Calculated properties

R-3m CdCl2(0001) on I4/m Ga2Te5(100) by r2SCAN+rVV10 with HSE06 band edges → VBM of CdCl2 relative to Ga2Te5 -2.87 eV, CBM of CdCl2 relative to Ga2Te5 0.495 eV
TaRu4Al3 in No. 229 by r2SCAN → G 123 GPa, Young modulus 315 GPa
cubic lutetium oxide (110) with a cubic argon(110) overlayer by r2SCAN+rVV10 with HSE06 band edges → VBM of Ar relative to Lu2O3 -5.21 eV, CBM of Ar relative to Lu2O3 -0.511 eV
Cs3ScNb2O8 (0001) surface in No. 164 by r2SCAN (remark: may be polar) → surface energy per unit area 0.64 J/m2
Ti2Ni8IrPtAl4 in No. 123 by PBEsol → calculated density 9.15 g/cc, decomposition energy ΔE_d (compound minus competing phases) 44 meV/atom, total DOS at the Fermi energy 0.37 per eV per atom
MoAl3 in No. 71 by r2SCAN → K_0 148 GPa
cubic CoGa(110)/hexagonal tungsten diselenide (0001) interface by r2SCAN+rVV10 (remark: this method failed a lab check: work of separation) → W_sep 0.635 J/m2
orthorhombic Cu2SnTe3(101)/cubic copper(111) interface by r2SCAN+rVV10 → W_sep 1.56 J/m2, shortest nearest-neighbour distance across the interface 2.46 Å, contact potential difference V_CPD -0.432 eV
tetragonal scandium vanadate (100) with a tetragonal lutetium orthovanadate (100) overlayer by r2SCAN+rVV10 with HSE06 band edges → VBM of LuVO4 relative to ScVO4 -0.163 eV, CBM of LuVO4 relative to ScVO4 0.119 eV
HfS2 on PtTe2 by HSE06 with r2SCAN's spin-orbit shift (remark: unreliable, as it has next to no gap) → computed E_g(PtTe2) 0.646 eV, computed E_g(HfS2) 2.01 eV
cubic gold(100)/tetragonal zirconium trialuminide (001) interface by r2SCAN+rVV10 → W_sep 3.53 J/m2, shortest nearest-neighbour distance across the interface 2.65 Å, contact potential difference V_CPD 0.889 eV
Pm-3m NdCd(110) on P63mc AlN(11-20) by r2SCAN+rVV10 with HSE06 band edges (remark: this method failed a lab check: a barrier's change between two metals on one substrate; 4f levels left out) → Φ_Bn 2.59 eV, Φ_Bp 3.05 eV
tetragonal dihafnium silicide (001)/cubic sodium iodide (100) interface by r2SCAN+rVV10 → shortest nearest-neighbour distance across the interface 3.11 Å, interface dipole 2.29 eV
F-43m CdSe(110) on P21/m HfS3(001) by r2SCAN+rVV10 with HSE06 band edges → VBM of CdSe relative to HfS3 0.547 eV, CBM of CdSe relative to HfS3 -0.00101 eV
InGaAs2(110) covered by antimony by r2SCAN → areal energy density of the interface 0.590 J/m2
HfZrSi in No. 69 by r2SCAN → calculated density 8.70 g/cc, decomposition energy ΔE_d (compound minus competing phases) 3 meV/atom, energy of cohesion 6.38 eV per atom, total DOS at the Fermi energy 0.43 per eV per atom
cubic copper(111)/cubic Co2MnSi(111) interface by r2SCAN+rVV10 → W_sep 3.76 J/m2, shortest nearest-neighbour distance across the interface 2.32 Å, contact potential difference V_CPD 0.877 eV
rock-salt HfC (100) surface in No. 225 by r2SCAN+rVV10 → E_vac − E_F 4.23 eV; vs experimental value: work function 3.26 eV (single crystal, (100) face, emitter tip, from Fowler-Nordheim slope and energy distribution, field emission)
P-3m1 PtSe2(0001) on Fm-3m BaSe(100) by r2SCAN+rVV10 with HSE06 band edges (remark: this method failed a lab check: a barrier's change between two metals on one substrate) → Φ_Bn 1.98 eV, Φ_Bp 0.683 eV
cubic YPt2(110)/monoclinic yttrium tantalate (001) interface by r2SCAN+rVV10 → shortest nearest-neighbour distance across the interface 2.21 Å, interface dipole -0.306 eV
P63/mmc BN(0001) on R-3m RbHoSe2(0001) by r2SCAN+rVV10 → W_sep 0.200 J/m2, shortest nearest-neighbour distance across the interface 3.37 Å, interface dipole 0.231 eV
WC-type ZrTe, partner: sapphire(0001), face: (1 0 0) by a learned potential, on a structure that it relaxed and DFT didn't → work of adhesion W_ad with α-Al₂O₃(0001) from a machine-learning potential (structure relaxed with that potential, not DFT) 1.77 J/m2
cubic hafnium oxide (111)/4H silicon carbide (0001)A interface by r2SCAN+rVV10 → W_sep 1.99 J/m2, shortest nearest-neighbour distance across the interface 1.76 Å
tetragonal Mo3B2(100)/orthorhombic magnesium heptaboride (010) interface by r2SCAN+rVV10 with HSE06 band edges (remark: this method failed a lab check: a barrier's change between two metals on one substrate) → Φ_Bn 0.758 eV, Φ_Bp 1.40 eV